DFT results

Calculations on a (11-20)-oriented HfMoN2 surface (space group P-6m2) (5.4 Å thick film) with AM05 yield a density of states N(E) averaged over approximately EF ± 0.2 eV of 0.250 states/eV per atom.
With r2SCAN+D3(BJ), we obtain for a (0 0 1)-oriented AgAu4 surface (space group Immm) (14.7 Å thick film) a density of states N(E) averaged over approximately EF ± 0.2 eV of 0.268 states/eV per atom.
Calculations on neutral interstitial P in CuPSiZr (space group P4/nmm) (32-atom cell, chemical potentials of the pure elements) with DFT (r2SCAN) (remark: doubtful: it includes the strain energy of another functional's geometry) yield a defect formation enthalpy ΔHf of 3.90 eV.
Calculations on a (0 1 0)-oriented CdHgTe3Zn surface (space group Cm) (6.9 Å thick film) with MACE-MPA-0 (machine-learned potential) yield a γ_surf of 0.15 J m-2.
Calculations on CN2Ta2V (space group Amm2) with rVV10 yield a density of states N(E) averaged over approximately EF ± 0.2 eV of 0.202 states/eV per atom.
Calculations on Ba3NbO9SrTa (space group P3m1) with PW91 yield a CBM effective mass of 0.98 mₑ.
With DFT (LDA), we obtain for GaAl3O6 (space group R3) an E_f of -3.09 eV atom⁻¹.
With PET-MAD-S 1.6 (machine-learned potential), we obtain for a (1 0 0)-oriented Ga3Ta surface (space group I4/mmm) (5.8 Å thick film) a γ_surf of 1.71 J m-2.
With DFT (PBEsol), we obtain for PdSSe (space group P2_1/c) a density of states N(E) averaged over approximately EF ± 0.4 eV of 0.229 states/eV per atom.
With DFT (LDA), we obtain for the (110) surface of AgPb (space group Pm-3m) (15.5 Å film) a density of states N(E) averaged over approximately EF ± 0.2 eV of 0.462 states/eV per atom.
With MACE-MPA-0 (machine-learned potential), we obtain for a (10-10)-oriented layered hexagonal aluminium nitride surface (8.6 Å thick film) a γ_surf of 1.70 J m-2.
Calculations on a (0 1 0)-oriented Al2Au2EuK surface (space group Cm) (4.9 Å thick film) with DFT (PBE) yield an average nearest-neighbor distance of 2.795 angstrom, a film thickness measured between the outermost atomic centers of 4.780 angstrom and a smallest interatomic separation of 2.510 angstrom.
With DFT (PBEsol), we obtain for Si substituting for Al (next to 8 Al, 2 Ta and 2 Ti) in Al6TaTi (space group P4/mmm) (1/24 substitution) a density of states N(E) averaged over approximately EF ± 0.4 eV of 0.283 states/eV per atom.
With revPBE, we obtain for a (1 0 0)-oriented marcasite-type copper diselenide surface (10.1 Å thick film) a density of states N(E) averaged over approximately EF ± 0.2 eV of 0.621 states/eV per atom.
Calculations on a 2D sheet of GeSSe (space group P2/m) (layer count 2) with PBE+D3(BJ) yield a density of states N(E) averaged over approximately EF ± 0.2 eV of 0.127 states/eV per atom.
Calculations on CoPtSi4 (space group R-3m) with rev-vdW-DF2 yield a density of states N(E) averaged over approximately EF ± 0.2 eV of 0.186 states/eV per atom.